| Formula | Symmetry | Functional | Remark | Result | measured |
|---|---|---|---|---|---|
| tetragonal CaAu2Ga2 | P4/nmm, #129 | r2SCAN | - | CIELAB lightness L* 88; a* value -2; b* 4; C* 5 | - |
| Mg4TiNb3N8 | R-3m | r2SCAN | - | volume-normalized absorption cross section of a small nanosphere in water (400–700 nm) 8.5 μm²/μm³; volume-normalized absorption cross section of a small nanosphere in water (700–1350 nm) 18 μm²/μm³ | - |
| rhombohedral Ni3Ga2Te2 | R-3m, #166 | r2SCAN | - | barycentre of the filled part of the Te 5s band referenced to the Fermi energy -11.87 eV; Te 5p PDOS per atom integrated over occupied states 4.1; barycentre of the filled part of the Te 5p band referenced to the Fermi energy -3.66 eV | - |
| KNpO2(CO3) | P63/mmc | r²SCAN shifted to the HSE06 gap | - | n⊥c (λ = 589 nm) 1.67; refractive index along the c axis at 589 nm 1.82 | - |
| tetragonal LaRu4B4 | P42/n, #86 | r2SCAN | - | average interband ε₂ between 800 and 2500 nm 26 | - |
| Ba2Zr6O13 | C2/m | r2SCAN | metallic, and in good metals electrons carry most of the heat | bulk/shear modulus ratio 2.44; longitudinal wave velocity 5.86 km/s; shear-wave speed cs 3.01 km/s; Debye-averaged speed of sound 3.38 km/s; Debye temperature θD 405 K; κ_min 1.1 W m-1 K-1 | - |
| RhAs2O6 | C2/m | HSE06 | - | theoretical minimum direct energy gap 2.64 eV | - |
| monoclinic La2AuTe4 | P21/m, #11 | r²SCAN+rVV10 | - | La 5d PDOS per atom integrated over occupied states 1.9; La 4f PDOS per atom integrated over occupied states 0.2; barycentre of the filled part of the La 4f band referenced to the Fermi energy -2.08 eV; Au 5d PDOS per atom integrated over occupied states 9.7; barycentre of the filled part of the Au 5d band referenced to the Fermi energy -5.01 eV; Te 5s PDOS per atom integrated over occupied states 1.7 | - |
| orthorhombic KNb3O6(SeO3)2 | Pbcm, #57 | HSE06 | - | theoretical minimum direct energy gap 3.91 eV; theoretical energy gap including spin-orbit interaction 3.82 eV | - |
| Ca2MgSi2O7 | P21/c | r²SCAN shifted to the HSE06 gap | - | refractive index at 589 nm nearly normal to the bc plane 1.66; index of refraction for b-polarized light (589 nm) 1.67; refractive index at 589 nm at 3° to the c axis 1.67 | Ca2MgSi2O7 (åkermanite, P-421m): refractive index = 1.632 (single crystal, at 589 nm, in the basal plane, synthetic) |
| LaY2Pd | Pnma | r2SCAN | - | electric field gradient Vzz at Pd 15.0 ×10²¹ V/m²; EFG asymmetry parameter η at the Pd site 0.51; magnitude of the Pd quadrupole coupling constant 240 MHz; max. NQR freq. (Pd) 68.7 MHz | - |
| CrPd3Pt4 | I4/mmm | r2SCAN | - | DOS at the Fermi level (SOC included) 1.28 per eV per atom | - |
| tetragonal CrRh5Pt2 | I4/mmm, #139 | r2SCAN | - | unscreened Drude plasma energy 6.74 eV; lowest unscreened intraband plasma energy over electric-field directions 6.09 eV; −ε1/ε2 at 633 nm 0.76; total solar absorptance of an opaque surface 22 %; visible light transmittance of a 10 nm film 11 %; spectral extent of optical hyperbolicity 0.00 eV | - |
| orthorhombic TiNbNi | Ima2, #46 | r2SCAN | - | volume-normalized absorption cross section of a small nanosphere in water (400–700 nm) 13 μm²/μm³; volume-normalized absorption cross section of a small nanosphere in water (700–1350 nm) 3.4 μm²/μm³ | - |
| monoclinic K4AgAuP2 | C2/m, #12 | r²SCAN+rVV10 | - | ΔE(VB1–VB2) 0.26 eV | - |
| Nb12InSb3 | Pmmm | r2SCAN | - | cell volume per atom 18 Å³/atom | - |